Computed values

antipolar orthorhombic Pbca Hf₀.₅Zr₀.₅O₂ with a calcium cation fraction of 3.12% and a compensating oxygen-vacancy concentration of 1.56% of O sites, +3% biaxial strain relative to the polar phase's (001) plane, lowest-energy orientation for this phase, one Zr₁₆Hf₁₅CaO₆₃ SQS cell by HSE06 on r²SCAN+rVV10 geometries (remark: not checked against measurements) → calculated bandgap energy (counting any defect levels) 5.48 eV
reaction WHCp2* → WH(Cp)* + (Cp)* on W(110) by r²SCAN+rVV10//rev-vdW-DF2 (remark: the same calculation in rev-vdW-DF2 missed its lab check) → activation energy from the adsorbed reactant 0.22 eV
the reaction cyclo[C(C(CH2)2)CH(O)CHC(CH2)CHCH]* + O* → cyclo[C(C(CH2)2)CH(O)CHC(CH)CHCH]* + OH* on Ru(0001) by harmonic transition-state theory on rev-vdW-DF2 (remark: this method missed its lab check on barriers) → 200 °C forward rate constant per site at unit coverages, log10(k/s⁻¹) -6.2, 300 °C forward rate constant per site at unit coverages, log10(k/s⁻¹) -2.8, 400 °C forward rate constant per site at unit coverages, log10(k/s⁻¹) -0.4, log₁₀(k_−1/s⁻¹), reverse step, per site with θ = 1 for each reacting adsorbate, T = 300 °C 6.2
clean (1̄11) face of HfO₂ in the monoclinic phase, C atom (bonded to 4 F) of intact adsorbed CF4, θ = 0.76 nm⁻² by r²SCAN ΔSCF on r²SCAN+rVV10 geometries (remark: not checked against measurements) → C 1s binding-energy shift excluding final-state relaxation, relative to C coordinated to 4 F in gaseous CF₄ 0.97 eV
O at an interstitial site in amorphous In-Ga-Zn oxide (In:Ga:Zn = 1:1:4 at. ratio), at a site where it rests at charge 0 as a peroxide ion, with O bonded to Zn at 2.03 Å, Zn at 2.10 Å, Zn at 2.11 Å, and O bonded to Zn at 1.96 Å, In at 2.26 Å, Fermi level at the conduction band minimum, against ½O2 by r²SCAN (remark: a learned potential made the glass; not checked against measurements, and a related check on crystals missed; one site in one model) → defect formation energy E^f[X^q] for q = 0 0.51 eV, defect formation energy E^f[X^q] for q = -2 -0.59 eV
one Mo atom on free-standing monolayer 1H-MoS2 with Re in place of one Mo, at its landing site by r²SCAN+rVV10 → Bader charge on the Mo atom 0.98 e, Mo magnetic moment (Hirshfeld) 2.14 μB, total magnetic moment 3 μB, d_min(Mo–S) 2.25 angstrom, d_min(Mo–Re) 2.73 angstrom
a-SiO₂ slab with 4.1 surface OH per nm², reaction O-H* + HfCp(NMe2)3 → O-Hf(C5H5)(NMe2)2* + HNMe2 (HfCp(NMe2)3 = (cyclopentadienyl)tris(dimethylamido)hafnium) at a full inhibitor layer of 2,2,6,6-tetramethyl-3,5-heptanedione (enol) (bound by Hthd + OH* → C11H19O2* + H2O; 1.4 per nm²), 10 Pa gas pressure, 1.45 nm² cell by transition-state theory on optB88-vdW//r²SCAN+rVV10 (remark: not checked against measurements; one patch of a glass that a learned potential made; the reference layer relaxed to a lower form; the slab has a lower form; with estimated vibrations) → activation energy of the reaction from the adsorbed state, from the local Arrhenius slope at 250 °C 1.39 eV, log10 k_fwd (k_fwd in s⁻¹, adsorbed reactant) at 250 °C -3.8, log10(k_rev/s⁻¹) at 250 °C 9.6, base-10 logarithm of the reactive sticking coefficient, 250 °C -12.3
borophosphosilicate glass with three B and two P to 14 Si (modelled as Si28B6P4O75), reaction Si-O + H2O → Si-OH + H-O of one molecule with one Si-O bond, at one 1.62 Å bond picked for a low transition state, with the attacked Si bonded to 4 O, and the leaving O to 2 Si at an angle of 144° to the bond by PBE0-D3(BJ) on r²SCAN+rVV10 geometries (remark: the same calculation in r2SCAN+rVV10 missed its lab check on reaction energies; the glass is a bond-switching model) → ΔE_rxn (vs. free molecule + empty glass, negative = favourable) -0.33 eV
an isolated pair of neutral B and Ga atoms, lowest electronic state found, relative to the separate atoms by scalar-relativistic LDA (remark: not checked against measurements) → potential energy of interaction with the atoms 1.4 Å apart 2.326 eV, potential energy of interaction with the atoms 1.5 Å apart 0.204 eV, potential energy of interaction with the atoms 1.6 Å apart -1.158 eV, potential energy of interaction with the atoms 1.8 Å apart -2.452 eV
an O vacancy near the interface of amorphous Al2O3 on amorphous In3GaZn2O8, 2.6 Å into the amorphous In3GaZn2O8 from interface 1, total charge 0, reaction: the O vacancy + H2 → 2 H on its cations by HISS (remark: one path at one site in one model; not checked against measurements) → transition-state energy relative to the isolated neutral site and gas-phase H₂ 1.40 eV, energy change from the isolated neutral site and gaseous H₂ to the final state 0.23 eV
β-gallia [#12], Ga monovacancy adjacent to Ga-site Al, charge -1, spin 1, on the Ga site with 4 O at a mean 1.84 Å and the Ga site with 4 O at a mean 1.84 Å, about C2h symmetry, nucleus: Al with 6 O at 1.91 to 1.98 Å, part of the defect, 3.73 Å from the atom with the most spin by DD-PBE0 on HSE06 geometries (remark: the isotropic part lacks core polarization) → ²⁷Al Fermi contact coupling A_iso -0.57 MHz, ²⁷Al anisotropic hyperfine constant b (A∥ = a + 2b) 0.40 MHz
bare, unpassivated (001) surface of the C54 polymorph of TiSi₂, surface Ti atom (bonded to 6 Si, and to O of the adsorbate; level with the adsorbate-free surface's top heavy atom) beside adsorbed atomic O, θ = 0.64 nm⁻² by r²SCAN+rVV10 (remark: the thin slab distorts; the surface is metastable, as it has a lower form) → shortest Ti–Si bond 2.54 angstrom, Ti-Si bond length (max) 2.93 angstrom, surface–adsorbate Ti–O bond length 1.88 angstrom
the gas-phase reaction NbPhCl4 → NbCl4 + Ph by a collision-limit estimate on ωB97M-V//PBE0-D3(BJ) (remark: not checked against measurements) → upper limit of log10 k∞ (k∞ in s⁻¹) at 200 °C -2.1, upper limit of log10 k∞ (k∞ in s⁻¹) at 300 °C 1.6, upper limit of log10 k∞ (k∞ in s⁻¹) at 400 °C 4.3
gas-phase dissociative electron attachment e⁻ + InCl2(NEtMe) → InCl(NEtMe) + Cl⁻ by PBE0-D3(BJ)//ωB97X-D3(BJ) (remark: not checked against measurements) → thermochemical threshold at 0 K 0.08 eV
gaseous IrS⁻, triplet, anion of: iridium monosulfide by B2GP-PLYP-D3(BJ)//ωB97X-D3(BJ) → quintet-state electronic energy with respect to the triplet state 0.46 eV
OSG (SiCOH) with two methyl groups per three Si atoms (modeled as Si₂₇C₁₈O₄₅H₅₄), reaction Si-O + NH3 → Si-NH2 + H-O of one molecule with one Si-O bond, one typical bond, r = 1.61 Å, θ(Si–O–Si) = 145°, nearest neighbors of attacked Si: 4 O, of leaving O: 2 Si by r²SCAN on r²SCAN+rVV10 geometries (remark: not checked against measurements; the glass is a bond-switching model) → E(pre-reaction complex) − E(empty glass) − E(free molecule) -0.19 eV